Formula  Space group  System  Functional  Remark  Result
Fe  Im-3m  in shear on (001) along [100], other stresses relaxed  PBEsol  -  relative volume change at 18.4% shear strain 3.2 %; relative volume change at 18.8% shear strain 3.3 %; relative volume change at 19.2% shear strain 3.4 %
reaction SiF2N(CH3)2(a) → SiFN(CH3)2(a) + F(a) on δ-Ni2Si(100), Ni termination, b < a < c axis convention  -  -  rev-vdW-DF2  not checked against measurements  energy change of the surface reaction, each species adsorbed on its own 0.67 eV